Calculated properties

La5Ru2 (P-1), Ir substituting for Ru, 1 in 8; MACE-MPA-0 (machine-learned potential); substitution energy E_sub: -1.0 eV